{"formula": "Ag2Se4SnSr", "sg": "I222", "xc": "r²SCAN+rVV10", "bulk modulus B0 [GPa]": 40}
{"formula": "BiCoO6Pt", "sg": "P-31c", "xc": "r²SCAN+U", "unscreened Drude plasma frequency ħω_p [eV]": 1.43, "smallest principal Drude plasma energy ħω_p [eV]": 1.29, "fraction of incident sunlight absorbed by an opaque specimen [%]": 67, "daylight transmission at 10 nm thickness [%]": 75, "width of the energy range where the principal components of Re ε differ in sign [eV]": 0.00, "mean interband ε″ (800–2500 nm)": 16}